DFT results

compound; system; theory; remark; equilibrium charge state at any Fermi energy within the band gap of bixbyite-phase In2O3 [e]
interstitial H near the interface of amorphous Al2O3 on bixbyite In2O3(001); 1.3 Å into the bixbyite In2O3 from interface 2, bonded to 1 O at charge +1, bonded to 1 In at charge -1; TASK; "one site in one model; shallow levels aren't counted"; 1